{"formula": "the gas-phase dissociation Ir(allyl)(CO)3 → Ir(allyl)(CO)2 + CO", "xc": "B2GP-PLYP-D3(BJ)//ωB97X-D3(BJ)", "remark": "not checked against measurements", "bond dissociation energy at 0 K [eV]": 0.91}
{"formula": "In-Ga-Zn oxide (amorphous, 2:1:3 metal atomic ratio)", "case": "O atom (bonded to 2 In, 1 Ga and 1 Zn; 3.79 Å from the defect) at interstitial H (charge -1; as a hydroxyl; nearest metals Zn at 2.4 Å, Ga at 2.5 Å, In at 2.7 Å, In at 2.7 Å and In at 2.7 Å)", "xc": "DFT-r2SCAN", "remark": "such values missed their lab check; a learned potential made the glass; metals trap two of the electrons, and in HSE06 such forms are almost never as stable as charge +1; includes a lasting rearrangement of the glass", "quadrupole coupling C_Q of ¹⁷O [MHz]": -1.80, "field-gradient asymmetry η": 0.68}
{"formula": "HfO2/SiO2 (IL)/Si(110)", "case": "O atom (bonded to 2 Si at 1.64 Å with an angle of 129°; 3.0 Å from the defect's centre; 1.5 Å into the amorphous SiO2 from the Si/SiO2 interface at the channel's upper face) at a Si dangling bond (backed by three Si, a centre of the Pb family) (charge 0; spin moment 1 μB; 0.9 Å into the Si from the Si/SiO2 interface at the channel's upper face) in a stack", "xc": "r2SCAN ΔSCF on HSE06 geometries", "remark": "atoms' shifts narrowly missed their lab check; one small model of the interface; the mean of any spin-split line", "core-level O 1s binding-energy shift (relative to the mean line inside the amorphous SiO2 on the channel's upper face without the defect) [eV]": -0.49}
{"formula": "amorphous SiO2 with 4.1 OH per nm²", "case": "reaction [C2H3O2]* + HfCp2Cl2 → Cl* + [C2H3O2]Hf(C5H5)2Cl (HfCp2Cl2 = dichlorobis(cyclopentadienyl)hafnium) at a full inhibitor layer of acetic acid (bound by AcOH + OH* → C2H3O2* + H2O; 3.4 per nm²), 1.45 nm² cell", "xc": "rev-vdW-DF2//r2SCAN+rVV10", "remark": "not checked against measurements; one patch of a glass that a learned potential made; the slab has a lower form", "reaction energy (from the separated reactants to the separated products) [eV]": 0.35}
{"formula": "[In(C5H5N)(H2O)5]³⁺(aq)", "case": "octahedral, singlet, ligand bound by 1 ring N; ligand, in any protonation state: pyridine", "xc": "ωB97M-V/SMD//B3LYP-D4 with 12 explicit outer waters", "total intrinsic atomic orbital charge on the outer waters [e]": 0.87}
{"formula": "gallium nitride (GaN)", "case": "F interstitial, charge +1, C1 symmetry, local vibrational mode: the 2nd highest of 2, in a phonon gap", "xc": "HSE06 at r2SCAN's lattice", "remark": "its lab check passed, but had no case like this", "harmonic wavenumber [cm-1]": 425}
{"formula": "β-Si3N4(0001) with 6.0 OH/nm² and 6.0 NH/nm²", "case": "reaction O-H* + HfCp(OMe)3 → O-Hf(C5H5)(OMe)2* + MeOH (HfCp(OMe)3 = (cyclopentadienyl)trimethoxohafnium), 1.50 nm² supercell", "xc": "HSE06-D3(BJ)//r2SCAN+rVV10", "remark": "r2SCAN+rVV10 missed its lab check on barriers; the slab has a lower form", "activation barrier (from the adsorbed state) [eV]": 0.28, "transition-state energy (relative to the separated reactants) [eV]": -0.92}
{"formula": "CH3CH(CH2)NC(CH3)NCH(CH3)CH3/Co(0001)", "xc": "rev-vdW-DF2", "net Bader charge on the adsorbate [e]": -0.97, "work function change on adsorption (one adsorbate per 1.33 nm²) [eV]": -1.12, "highest harmonic wavenumber of the adsorbate [cm-1]": 3043}
{"formula": "aqueous half-reaction [Ni(OH)(H2O)5]²⁺ + e⁻ ⇌ [Ni(OH)(H2O)5]⁺", "xc": "r2SCAN-D4/SMD//B3LYP-D4 with no outer waters and a literature proton hydration energy", "remark": "the same calculation in ωB97M-V/SMD missed its lab check; the method's mean absolute error on like measurements is 0.26 V; a ligand is largely a radical, so the oxidation state is only formal", "standard reduction potential vs SHE [V]": 1.77}
{"formula": "polar Pca2₁ Hf0.5Zr0.5O2 with cation-site Y and anion-site F fractions of 6.25% and 3.12% respectively", "case": "zero stress, one Hf15Zr15Y2O62F2 special quasirandom structure (SQS)", "xc": "DFT-PBEsol", "remark": "not checked against measurements", "mean optical permittivity": 5.19}
{"formula": "orthorhombic HZO (HfZrO4)", "sg": "Cmmm, orthorhombic", "case": "Ta on the Zr site", "xc": "r2SCAN with HSE06 band edges", "remark": "such peaks were too low in GaN; this method missed its lab check on levels", "emission peak if radiative (hole capture at charge 0) [eV]": 3.36}
{"formula": "the gas-phase addition MoO2Br2 + CH4 → Mo(CH3O)(OH)Br2", "xc": "PW6B95-D3(BJ)//ωB97X-D3(BJ)", "remark": "not checked against measurements", "reaction enthalpy at 298 K [kJ/mol]": 102.0}
{"formula": "O adatom on hcp Ru(10-11), one per simulation cell", "case": "as-cut d12 = 0.34 Å, 105 Å² surface cell", "xc": "LAK + Boltzmann transport", "remark": "the same calculation in r2SCAN missed its lab check", "diffuseness 1 - p of electron scattering (share of drift momentum lost, 0 if specular)": 0.665, "added resistivity times thickness per surface of a thick film (averaged over current directions) [μΩ cm nm]": 5.98, "added resistivity times thickness per surface of a thick film (current along [1-210]) [μΩ cm nm]": 5.65, "added resistivity times thickness per surface of a thick film (current along [10-1-2]) [μΩ cm nm]": 6.31, "diffuse-scattering cross-section per defect [Å²]": 14.7, "rise in resistivity times thickness over the clean surface's, scaled to one defect per nm² [μΩ cm nm]": 1.32}
{"formula": "substitutional Al on Ir sites at the IrAl(110)/TaN(0001) interface (WC-type TaN, Ta-terminated)", "case": "1 antisite/1.14 nm², 9:16 surface-cell match, twist angle 5.9°, strain in TaN of -0.4% and -4.2%", "xc": "DFT-r2SCAN", "remark": "this method missed its lab check; an idealized interface, with no sites tried inside the TaN; the host has moments that may be an artifact; the conductor would break within itself first", "Rice-Wang change in the work of separation per antisite atom (negative if embrittling) (antisite atom on the TaN fracture surface) [eV]": -0.22, "change in the work of separation per area (antisite atom on the TaN fracture surface) [J/m²]": -0.03}
{"formula": "glassy Ga2O3", "case": "O atom (bonded to 2 Ga; to 3 Ga without the defect; 2.11 Å from the defect) at an O vacancy (charge +2; the missing O was bonded to 3 Ga; nearest metals Ga at 1.9 Å, Ga at 2.0 Å, Ga at 2.1 Å, Ga at 2.7 Å and Ga at 2.9 Å)", "xc": "HSE06 on r2SCAN geometries", "remark": "such values missed their lab check; a learned potential made the glass", "quadrupole coupling C_Q of ¹⁷O [MHz]": 5.19}
{"formula": "Si(100)-(2×1):H (one H per dimer atom)", "case": "reaction Si-H* + ZrCl4 → Si-Cl* + ZrHCl3 (ligand's swap with surface hydrogen), 1.18 nm² supercell", "xc": "r2SCAN+rVV10", "remark": "not checked against measurements", "adsorption energy before reaction (negative if bound) [eV]": -0.47, "reaction energy (from the separated reactants to the separated products) [eV]": 1.24, "reaction energy (from the separated reactants to the adsorbed products, before desorption) [eV]": 0.47, "desorption energy of the gaseous product [eV]": 0.76}
{"formula": "layered h-Al0.75Sc0.25N (constrained flat) with 12.5 cat.% Be and charge-compensating nitrogen vacancies (4.17% of N sites)", "case": "zero stress, one Al30Sc12Be6N46 special quasirandom structure (SQS)", "xc": "HSE06 on r2SCAN+rVV10 geometries", "remark": "this method missed its lab check", "computed band gap (counting any defect levels) [eV]": 2.5}
{"formula": "Zr substituting for Ti in amorphous TiN", "case": "average over sites", "xc": "DFT-r2SCAN", "remark": "not checked against measurements; a learned potential made the glass", "substitution energy (against bulk Zr and bulk Ti) [eV]": 0.00}
{"formula": "tetragonal dimolybdenum nitride (Mo2N)", "sg": "I41/amd, tetragonal", "case": "self-supporting film (orientation (001), thickness 0.79 nm), 12 atomic layers, 300 K, current along the less conductive in-plane <100> axis", "xc": "PBEsol + non-self-consistent spin-orbit coupling on rescaled r2SCAN geometries", "remark": "not checked against measurements", "ballistic conductance per width [G₀/nm]": 3.72, "ballistic conductance per cross-sectional area [×10¹⁵ S/m²]": 0.366, "ratio to the bulk's ballistic conductance per area": 0.389, "ratio to the bulk's conductivity (at the same constant relaxation time)": 0.262}
{"formula": "dipolar dissociation (DD) channel e⁻ + AlBrI2 → Br⁻ + [AlI2]⁺ + e⁻ (gas phase)", "xc": "r2SCAN-D4//ωB97X-D3(BJ)", "remark": "not checked against measurements", "thermochemical threshold energy at 0 K [eV]": 8.03}
{"formula": "the reaction MoH2Cp2(g) + 2 CH3CH(CH3)OH(g) → Mo(s) + 2 cyclo[CH2CH2CH2CHCH](g) + 2 CH3C(CH3)O(g)", "xc": "rev-vdW-DF2", "remark": "this method missed its lab check, putting depositions too far uphill", "electronic reaction energy [eV]": -0.71, "reaction free energy with each gas at 1 bar (200 °C) [eV]": -1.66, "reaction free energy with each gas at 1 bar (300 °C) [eV]": -1.87, "reaction free energy with each gas at 1 bar (400 °C) [eV]": -2.08}
{"formula": "NaPt3O4", "sg": "Pm-3n", "case": "r2SCAN structure", "xc": "PBEsol + Boltzmann transport with a constant relaxation time", "remark": "the same calculation in r2SCAN missed its lab check on Hall coefficients for a constant mean free path", "ordinary weak-field Hall coefficient at 295 K (negative if electron-like) [×10⁻¹⁰ m³/C]": 1.29}
{"formula": "the reaction MoBr4* + SiI3* → MoBr3* + SiBrI3* on Si-terminated tetragonal MoSi2(112)", "xc": "harmonic transition-state theory on RPBE//rev-vdW-DF2", "remark": "close to its periodic image, so may depend on the cell's size; the path may rise further; only an estimate, as no saddle converged", "log10 of the forward rate constant in s⁻¹ (200 °C, per site at unit coverages)": -6.7, "log10 of the forward rate constant in s⁻¹ (300 °C, per site at unit coverages)": -3.3, "log10 of the forward rate constant in s⁻¹ (400 °C, per site at unit coverages)": -1.0, "log10 of the backward rate constant in s⁻¹ (300 °C, per site at unit coverages)": -8.6}
{"formula": "aqueous-phase, H2PO4⁻-mediated Si–N hydrolysis of the SiN_x cluster model Si(NH2)2F-NHSiH3", "case": "plus 3 explicit H2O, etchant conc. 1 M, proceeding associatively", "xc": "r2SCAN-D4/SMD//B3LYP-D4", "remark": "this method missed its lab check; in ωB97M-V/SMD it lies below a neighboring minimum, so is no barrier from that side", "Gibbs energy of the second transition state relative to the separated reactants (H transfer, 25 °C) [kJ/mol]": 6.0, "Gibbs energy of the third transition state relative to the separated reactants (H transfer, 25 °C) [kJ/mol]": -11.2, "Gibbs energy of the sixth transition state relative to the separated reactants (H transfer, 25 °C) [kJ/mol]": -34.7}